DFT results

- Hf2S2TeSe, sheet: MACE-MPA-0+D3(BJ) (machine-learned potential) energy of mixing from HfSSe and HfSTe as such sheets 2.211 meV/atom